First-principles data

Formula & Space group & System & Functional & Volume [Å³ per atom] \\
\hline
Li$_{2}$CaMgBr$_{4}$Cl$_{2}$ & P1, no. 1 & -1% uniaxial strain along [010] & PBEsol & 23.9 \\